Computed values

K2CaSn2S4 (C2/m), +3.6% biaxial strain in the (100) plane by HSE → calculated smallest valence-to-conduction band gap at the same k-point 1.639 eV
Al3PSb2 (P3m1), on the lattice of Ga3PSb2 by HSE → calculated smallest valence-to-conduction band gap at the same k-point 1.018 eV
TlRb2NaBr6 (R-3) by HSE → calculated smallest valence-to-conduction band gap at the same k-point 2.250 eV
PdCaTe (F-43m) by HSE → calculated smallest valence-to-conduction band gap at the same k-point 0.785 eV
Au2GeSe3 (Cc) by HISS → calculated smallest valence-to-conduction band gap at the same k-point 2.022 eV, hole effective mass (harmonic mean over directions) 0.731 mₑ
KRbF2 (R-3m) by DFT-LDA → calculated smallest valence-to-conduction band gap at the same k-point 6.080 eV
α-quartz GeO2, -0.8% uniaxial strain along [1-100] by LAK → calculated smallest valence-to-conduction band gap at the same k-point 4.343 eV [experimental value: unstrained GeO2 (hexagonal, quartz type, P3121): band gap = 6.6 eV]
PdSe (P4_2/mmc), at 6 GPa by HSE (remark: doubtful) → calculated smallest valence-to-conduction band gap at the same k-point 0.915 eV
SnS2 (Fd-3m) by WC → calculated smallest valence-to-conduction band gap at the same k-point 1.264 eV [experimental value: SnS2 (CdI2 type, P-3m1): smallest direct gap = 2.88 eV (single crystal, forbidden direct transitions, optical absorption)]
Ge4Se3S (Cm) by r2SCANh → calculated smallest valence-to-conduction band gap at the same k-point 1.877 eV
Ca5SrO6 (C2/m), -1.5% biaxial strain in the (001) plane by GW (G0W0@PBEsol) → calculated smallest valence-to-conduction band gap at the same k-point 5.970 eV
GaLaSe2 (P2_1), +2% biaxial strain in the (001) plane by TASK → calculated smallest valence-to-conduction band gap at the same k-point 1.570 eV